1. MoAu4 [C2/m], -1% biaxial strain in the (010) plane: DFT (PBEsol) distance from molybdenum to the furthest atom in its first coordination sphere 2.872 Å, perpendicular strain ε$_⊥$ along the (010) normal 1.488 %
2. Mo$_2$NiPt [Pmm2, orthorhombic], P = 2 GPa: r2SCAN meta-GGA distance from molybdenum to the furthest atom in its first coordination sphere 2.829 Å, ΔV/V -0.719 %
3. Ta5Mo [Cmmm]: r2SCAN meta-GGA distance from molybdenum to the furthest atom in its first coordination sphere 2.837 Å
4. MoO$_4$Zn$_2$ [C2/c, monoclinic], +2.4% strain applied along the [010] axis: r2SCAN meta-GGA distance from molybdenum to the furthest atom in its first coordination sphere 1.879 Å, avg. transverse strain ε$_T$ -0.441 %